Computed values

compound; space group; case; method; calculated band gap [eV]
PTO; Amm2, No. 38; -; MS2; 1.85
Pb2ZrTiO6; P4/mmm; started as P4/mmm; r2SCAN meta-GGA; 2.70